Si(100)-(2×1), with one Cl on each dimer atom, etch step (*Ge)2SiCl2 + Cl2(g) → (*Ge)SiCl3 + *GeCl (Cl2 breaking the Si-Ge back bond; once the site has reacted with 1 Cl2; Ge in place of three of the site's Si neighbours), 1.18 nm² cell by transition-state theory on r²SCAN+rVV10 (remark: this method missed its lab check on barriers; a lower path may exist; includes the strain of a crowded layer) → log10 of the rate of crossing the barrier in s⁻¹ (from the gas at 1 Torr, per free site, 25 °C) -5.1, log10 of the rate of crossing the barrier in s⁻¹ (from the gas at 1 Torr, per free site, 250 °C) -2.0, log10 of the rate of crossing the barrier in s⁻¹ (from the gas at 1 Torr, per free site, 600 °C) -0.1, log10 of the rate constant of crossing the barrier in s⁻¹ (from the adsorbed state, 25 °C) 1.2, log10 of the rate constant of crossing the barrier in s⁻¹ (from the adsorbed state, 250 °C) 5.7
bilayer-stepped 4H-SiC(0001̄), otherwise H-saturated, reaction SiHCl3(g) → SiCl3* + H* (dissociative adsorption; SiCl3 goes to the C atom and H to the Si atom) at an atom of a step's edge and a top atom bonded to it (bare Si and bare C), surface supercell of 2.62 nm² by transition-state theory on rev-vdW-DF2//r²SCAN+rVV10 (remark: r2SCAN+rVV10 missed its lab check on barriers) → log10 of the rate of crossing the barrier in s⁻¹ (from the gas at 1 Torr, per free site, 1100 °C) 2.1, log10 of the rate of crossing the barrier in s⁻¹ (from the gas at 1 Torr, per free site, 1350 °C) 2.1, log10 of the rate of crossing the barrier in s⁻¹ (from the gas at 1 Torr, per free site, 1600 °C) 2.1, log10 of the rate constant of crossing the barrier in s⁻¹ (from the adsorbed state, 1100 °C) 11.4, log10 of the rate constant of crossing the barrier in s⁻¹ (from the adsorbed state, 1350 °C) 11.5
unpassivated InAs(110) surface, reaction HfCl4 → HfCl3* + Cl* (dissociative adsorption), surface supercell of 1.57 nm² by transition-state theory on rev-vdW-DF2//r²SCAN+rVV10 (remark: r2SCAN+rVV10 missed its lab check on barriers) → log10 of the rate of crossing the barrier in s⁻¹ (from the gas at 1 Torr, per free site, 300 °C) 4.3, log10 of the rate of crossing the barrier in s⁻¹ (from the gas at 1 Torr, per free site, 400 °C) 3.8, log10 of the rate constant of crossing the barrier in s⁻¹ (from the adsorbed state, 100 °C) 5.8, log10 of the rate constant of crossing the barrier in s⁻¹ (from the adsorbed state, 200 °C) 7.3, log10 of the rate constant of crossing the barrier in s⁻¹ (from the adsorbed state, 300 °C) 8.2, log10 of the rate constant of crossing the barrier in s⁻¹ (from the adsorbed state, 400 °C) 8.9
HfF₄(100) with a single extra HfF₄ formula unit, ligand transfer F* + AlCl(CH3)2 → CH3* + AlFCl(CH3), which hands CH3 to the added Hf atom (originally bonded to 6 F), cell area 1.52 nm² by transition-state theory on RPBE//r²SCAN+rVV10 (remark: r2SCAN+rVV10 missed its lab check on barriers; a higher saddle may lie on the way; the barrier may be largely the molecule's release from another site; the products lie above the transition state) → log10 of the rate of crossing the barrier in s⁻¹ (from the gas at 1 Torr, per free site, 250 °C) -8.8, log10 of the rate of crossing the barrier in s⁻¹ (from the gas at 1 Torr, per free site, 350 °C) -7.7
Ge(100)-(2×1)-H with singly H-terminated dimer atoms, reaction Ge-H* + MoO2Cl2 → Ge-Cl* + MoHO2Cl (ligand's swap with surface hydrogen), surface supercell of 1.28 nm² by transition-state theory on rev-vdW-DF2//r²SCAN+rVV10 (remark: not checked against measurements; the products lie above the transition state) → log10 of the rate of crossing the barrier in s⁻¹ (from the gas at 1 Torr, per free site, 100 °C) -5.2, log10 of the rate of crossing the barrier in s⁻¹ (from the gas at 1 Torr, per free site, 200 °C) -3.9, log10 of the rate of crossing the barrier in s⁻¹ (from the gas at 1 Torr, per free site, 300 °C) -3.1, log10 of the rate of crossing the barrier in s⁻¹ (from the gas at 1 Torr, per free site, 400 °C) -2.5, log10 of the rate constant of crossing the barrier in s⁻¹ (from the adsorbed state, 100 °C) 2.2, log10 of the rate constant of crossing the barrier in s⁻¹ (from the adsorbed state, 200 °C) 4.3
(101) surface of α-cristobalite SiO₂ with a single-silanol density of 4.9 nm⁻², etch step (*O)2SiF2 + CHF3(g) → (*O)SiF3 + *OCHF2 (CHF3 breaking the Si-O back bond; once the site has reacted with 1 HF), in-plane cell area of 1.63 nm² by transition-state theory on HSE06-D3(BJ)//r²SCAN+rVV10 (remark: r2SCAN+rVV10 missed its lab check on barriers) → log10 of the rate of crossing the barrier in s⁻¹ (from the gas at 1 Torr, per free site, 25 °C) -39.2, log10 of the rate of crossing the barrier in s⁻¹ (from the gas at 1 Torr, per free site, 250 °C) -21.8, log10 of the rate of crossing the barrier in s⁻¹ (from the gas at 1 Torr, per free site, 600 °C) -12.3, log10 of the rate constant of crossing the barrier in s⁻¹ (from the adsorbed state, 25 °C) -31.7, log10 of the rate constant of crossing the barrier in s⁻¹ (from the adsorbed state, 250 °C) -13.2
Cl-covered Si0.5Ge0.5(001)-2×1, strained to the lattice of Si (−2.0%), reaction SiH4(g) + Cl* → H* + SiH3Cl(g) (exchange with a surface group; the two bonds swap partners) at a surface Si atom, 2.36 nm² cell by transition-state theory on r²SCAN+rVV10 (remark: not checked against measurements; one random arrangement of the alloy) → log10 of the rate of crossing the barrier in s⁻¹ (from the gas at 1 Torr, per free site, 400 °C) -7.8, log10 of the rate of crossing the barrier in s⁻¹ (from the gas at 1 Torr, per free site, 600 °C) -5.3, log10 of the rate of crossing the barrier in s⁻¹ (from the gas at 1 Torr, per free site, 800 °C) -3.7, log10 of the rate of crossing the barrier in s⁻¹ (from the gas at 1 Torr, per free site, 1000 °C) -2.5
adsorbate-free amorphous InGaZnO₄, reaction H2 → H* + H* (dissociative adsorption), simulation cell of area 1.16 nm² by transition-state theory on HSE06-D3(BJ)//r²SCAN+rVV10 (remark: r2SCAN+rVV10 missed its lab check on barriers; one patch of a glass that a learned potential made) → log10 of the rate of crossing the barrier in s⁻¹ (from the gas at 1 Torr, per free site, 100 °C) 3.3, log10 of the rate of crossing the barrier in s⁻¹ (from the gas at 1 Torr, per free site, 200 °C) 3.4, log10 of the rate of crossing the barrier in s⁻¹ (from the gas at 1 Torr, per free site, 300 °C) 3.4, log10 of the rate of crossing the barrier in s⁻¹ (from the gas at 1 Torr, per free site, 400 °C) 3.4, log10 of the rate constant of crossing the barrier in s⁻¹ (from the adsorbed state, 100 °C) 9.0, log10 of the rate constant of crossing the barrier in s⁻¹ (from the adsorbed state, 200 °C) 9.6
amorphous Si3N4 with 4.3 NH2 and 4.3 NH per nm², etch step (*N)3Si(NH2) + HF(g) → (*N)2SiF(NH2) + *NH (HF breaking the Si-N back bond, with a neighbouring group of the surface as the proton's relay), at the Si that starts bonded to N at 1.73, N at 1.73, N at 1.79 and N at 1.79 Å, whose 1.79 Å bond breaks, 1.16 nm² cell by transition-state theory on RPBE//r²SCAN+rVV10 (remark: r2SCAN+rVV10 missed its lab check on barriers; a higher saddle may lie on the way; its edge-sharing tetrahedra may be unusually reactive; one patch of a glass that a learned potential made; one site of one small amorphous model; the surface is metastable, as it has a lower form) → log10 of the rate of crossing the barrier in s⁻¹ (from the gas at 1 Torr, per free site, 250 °C) -7.7, log10 of the rate of crossing the barrier in s⁻¹ (from the gas at 1 Torr, per free site, 600 °C) -4.0, log10 of the rate constant of crossing the barrier in s⁻¹ (from the adsorbed state, 25 °C) -14.9, log10 of the rate constant of crossing the barrier in s⁻¹ (from the adsorbed state, 250 °C) -3.5, log10 of the rate constant of crossing the barrier in s⁻¹ (from the adsorbed state, 600 °C) 2.5
α-AlF₃(011̄2) with one extra AlF₃ formula unit, ligand transfer F* + BCl3 → Cl* + BFCl2, which hands Cl to the added Al atom (originally bonded to 5 F), cell area 1.92 nm² by transition-state theory on rev-vdW-DF2//r²SCAN+rVV10 (remark: r2SCAN+rVV10 missed its lab check on barriers; a higher saddle may lie on the way; much of the barrier may be the way back from a partly reacted state; the barrier may be largely the molecule's release from another site) → log10 of the rate of crossing the barrier in s⁻¹ (from the gas at 1 Torr, per free site, 150 °C) -3.1, log10 of the rate of crossing the barrier in s⁻¹ (from the gas at 1 Torr, per free site, 250 °C) -2.3, log10 of the rate of crossing the barrier in s⁻¹ (from the gas at 1 Torr, per free site, 350 °C) -1.7, log10 of the rate constant of crossing the barrier in s⁻¹ (from the adsorbed state, 150 °C) 0.6, log10 of the rate constant of crossing the barrier in s⁻¹ (from the adsorbed state, 250 °C) 3.0, log10 of the rate constant of crossing the barrier in s⁻¹ (from the adsorbed state, 350 °C) 4.6
bare Cu(111), etch step CCl4(g) → CCl3 (on 3 Cu) + Cl (on 3 Cu), where the CCl3 is held only through its Cl, with no bond from its C to the surface (CCl4 breaking its C-Cl bond), 0.88 nm² cell by transition-state theory on RPBE//r²SCAN+rVV10 (remark: not checked against measurements) → log10 of the rate of crossing the barrier in s⁻¹ (from the gas at 1 Torr, per free site, 250 °C) -5.4, log10 of the rate of crossing the barrier in s⁻¹ (from the gas at 1 Torr, per free site, 600 °C) -2.0
hydroxylated rutile-phase SnO₂(110) bearing 4.7 terminal and 4.7 bridging OH groups per nm², reaction OH* + MeSO3H → O3SMe* + H2O (surface group's replacement), surface supercell of 1.29 nm² by transition-state theory on r²SCAN+rVV10 (remark: not checked against measurements; sensitive to the slab's thickness) → log10 of the rate of crossing the barrier in s⁻¹ (from the gas at 1 Torr, per free site, 100 °C) 3.5, log10 of the rate of crossing the barrier in s⁻¹ (from the gas at 1 Torr, per free site, 200 °C) 2.7, log10 of the rate of crossing the barrier in s⁻¹ (from the gas at 1 Torr, per free site, 300 °C) 2.2, log10 of the rate of crossing the barrier in s⁻¹ (from the gas at 1 Torr, per free site, 400 °C) 1.8, log10 of the rate constant of crossing the barrier in s⁻¹ (from an intermediate, 100 °C) 3.7, log10 of the rate constant of crossing the barrier in s⁻¹ (from an intermediate, 200 °C) 5.6
fluorinated bixbyite In2O3(111), with 3.4 F per nm², ligand transfer F* + SiCl2(CH3)2 → Cl* + SiFCl(CH3)2, which hands Cl to a top In atom (originally bonded to 3 O and 3 F), 1.78 nm² cell by transition-state theory on rev-vdW-DF2//r²SCAN+rVV10 (remark: r2SCAN+rVV10 missed its lab check on barriers) → log10 of the rate of crossing the barrier in s⁻¹ (from the gas at 1 Torr, per free site, 150 °C) -6.6, log10 of the rate of crossing the barrier in s⁻¹ (from the gas at 1 Torr, per free site, 250 °C) -5.4, log10 of the rate of crossing the barrier in s⁻¹ (from the gas at 1 Torr, per free site, 350 °C) -4.5, log10 of the rate constant of crossing the barrier in s⁻¹ (from the adsorbed state, 150 °C) 1.3, log10 of the rate constant of crossing the barrier in s⁻¹ (from the adsorbed state, 250 °C) 3.2, log10 of the rate constant of crossing the barrier in s⁻¹ (from the adsorbed state, 350 °C) 4.5